Calculated properties

compound & symmetry & system & theory & remark & energy barrier for dissociating gaseous CO on the surface (r²SCAN) [eV] \\
\hline
Hf4BN2 & R-3m & (0001) surface & DFT (r2SCAN) & on (0001), with the saddle 2.63 eV below the gas & 0.00 \\